First-principles data

Q: What does r²SCAN+rVV10 give for MgO2H2(0001) (P-3m1)/GaAs(111)B (F-43m)?
A: The interface separation energy is 0.729 J/m^2, the d_min (film–substrate) is 2.00 angstrom and the interface dipole is -3.95 eV.

Q: What does r²SCAN+rVV10 give for Li2Te(110) (Fm-3m)/CuInS2(110) (I-42d)?
A: The interface separation energy is 0.470 J/m^2, the d_min (film–substrate) is 2.56 angstrom and the interface dipole is -0.666 eV.